Simulation summary

At the PBEsol+DMFT level, cubic Cs₂H₆Pd (space group Fm-3m, no. 225) shows a maximum dynamically screened moment of a d shell in the paramagnetic state of 0.020 μB and a largest instantaneous d-electron local moment of 0.831 μB.

According to PBEsol+DMFT, cubic InNb₁₅ (space group Pm-3m, no. 221) has a maximum dynamically screened moment of a d shell in the paramagnetic state of 0.133 μB, a largest instantaneous d-electron local moment of 1.750 μB and a quasiparticle mass renormalization of 1.118.

At the PBEsol+DMFT level, monoclinic CaCs₂Mn₂Te₄ (space group C2/m, no. 12) (using the Cs₂CaCd₂Te₄ cell parameters) shows a maximum dynamically screened moment of a d shell in the paramagnetic state of 4.815 μB and a largest instantaneous d-electron local moment of 4.835 μB.

According to PBEsol+DMFT, orthorhombic Co₆Ga₆Mn (space group Immm, no. 71) has a maximum dynamically screened moment of a d shell in the paramagnetic state of 3.698 μB and a largest instantaneous d-electron local moment of 3.816 μB.

According to PBEsol+DMFT, tetragonal FOTi (space group P4₁2₁2, no. 92) has a maximum dynamically screened moment of a d shell in the paramagnetic state of 0.924 μB, a largest instantaneous d-electron local moment of 1.311 μB and a quasiparticle mass renormalization of 4.972.

At the PBEsol+DMFT level, MnCo2Sn (space group Fm-3m) (+0.5% biaxial strain in the (111) plane) shows a maximum dynamically screened moment of a d shell in the paramagnetic state of 3.527 μB and a largest instantaneous d-electron local moment of 3.681 μB.

According to PBEsol+DMFT, Ca2AlCrF10 (space group P-1) (at 6 GPa) has a maximum dynamically screened moment of a d shell in the paramagnetic state of 2.932 μB and a largest instantaneous d-electron local moment of 3.014 μB.

At the PBEsol+DMFT level, rhombohedral CrFe₅Pt (space group R3m, no. 160) shows a maximum dynamically screened moment of a d shell in the paramagnetic state of 1.902 μB, a largest instantaneous d-electron local moment of 2.441 μB and a quasiparticle mass renormalization of 3.285.